With r2SCAN, we obtain for BiLi2NbO6 (P4/m) (under 4 GPa pressure) a change in volume of -2.656 %. With PBE, we obtain for B3Ga2P5 (Imm2) (remark: doubtful) a hole mass (harmonic mean over directions) of 0.277 m_e.